Simulation summary

gaseous TiC6Cl2H14O2 in the saturated vapor over solid Ti2(OiPr)4Cl4, molecular crystal, space group P21/c, Z = 2 in the primitive cell | r²SCAN-D4//rev-vdW-DF2 (remark: the same calculation in rev-vdW-DF2 missed its lab check on differences between like compounds; melting and decomposition are ignored; this method overstates metal-organics' vapor pressures, on average over tenfold; a very soft mode may overstate the entropy and pressure) | amount fraction at the temperature at which the equilibrium vapour pressure is 1 Torr: 1
gaseous AlC6H16NO in the saturated vapor over solid Al2(C2H6NO)2(Et)4 (C2H6NO has SMILES NCC[O-]), molecular crystal, space group P21/c, Z = 2 in the primitive cell | PBE0-D4//rev-vdW-DF2 (remark: the same calculation in rev-vdW-DF2 missed its lab check on differences between like compounds; melting and decomposition are ignored; this method overstates metal-organics' vapor pressures, on average over tenfold) | amount fraction at the temperature at which the equilibrium vapour pressure is 1 Torr: 0.0033
gaseous Al2(C5H10N)2H4 in the saturated vapor over solid Al2(C5H10N)2H4 (C5H10N has SMILES C1CC[N-]CC1), molecular crystal, space group P21/c, Z = 2 in the primitive cell | PBE0-D4//rev-vdW-DF2 (remark: the same calculation in rev-vdW-DF2 missed its lab check on differences between like compounds; melting and decomposition are ignored; this method overstates metal-organics' vapor pressures, on average over tenfold; a very soft mode may overstate the entropy and pressure) | amount fraction at the temperature at which the equilibrium vapour pressure is 1 Torr: 1
gaseous Nb4Cl16F4 in the saturated vapor over solid Nb4Cl16F4, crystal of discrete molecules packed in P-1, 1 f.u. in the primitive cell | r²SCAN+rVV10//rev-vdW-DF2 (remark: the same calculation in rev-vdW-DF2 missed its lab check on differences between like compounds; melting and decomposition are ignored) | amount fraction at the temperature at which the equilibrium vapour pressure is 1 Torr: 1.8e-06
gaseous InC9F6H16NO2 in the saturated vapor over solid In2(C7H10F6NO2)2(Me)4 (C7H10F6NO2 has SMILES COCCNCC([O-])(C(F)(F)F)C(F)(F)F), molecular crystal, space group P21/c, Z = 2 in the primitive cell | r²SCAN-D4//rev-vdW-DF2 (remark: the same calculation in rev-vdW-DF2 missed its lab check on differences between like compounds; melting and decomposition are ignored; this method overstates metal-organics' vapor pressures, on average over tenfold) | amount fraction at the temperature at which the equilibrium vapour pressure is 1 Torr: 0.95
gaseous GaC2H9N2 in the saturated vapor over solid Ga2(C2H7N2)2H4 (C2H7N2 has SMILES CN(C)[NH-]), molecular crystal, space group Cc, 2 formula units per primitive cell | r²SCAN-D4//rev-vdW-DF2 (remark: the same calculation in rev-vdW-DF2 missed its lab check on differences between like compounds; melting and decomposition are ignored; this method overstates metal-organics' vapor pressures, on average over tenfold) | amount fraction at the temperature at which the equilibrium vapour pressure is 1 Torr: 4.2e-08
gaseous RhF5 in the saturated vapor over solid Rh4F20, molecular crystal, space group P21/c, 2 formula units per primitive cell | r²SCAN-D4//rev-vdW-DF2 (remark: the same calculation in rev-vdW-DF2 missed its lab check on differences between like compounds; melting and decomposition are ignored; the crystal's vibrations may need more k-points; a free molecule has an imaginary mode; a free molecule's electronic state is unsure) | amount fraction at the temperature at which the equilibrium vapour pressure is 1 Torr: 1.5e-07
gaseous GaC5Cl2H11O2 in the saturated vapor over solid Ga2(mmp)2Cl4, molecular crystal, space group P21/c, Z = 2 in the primitive cell | r²SCAN+rVV10//rev-vdW-DF2 (remark: the same calculation in rev-vdW-DF2 missed its lab check on differences between like compounds; melting and decomposition are ignored) | amount fraction at the temperature at which the equilibrium vapour pressure is 1 Torr: 0.0073